Computed values

## Zr0.5Hf1.5Si (I4/mcm), randomly substituted solid solution
r2SCAN results
volume: 18.8 Å³ per atom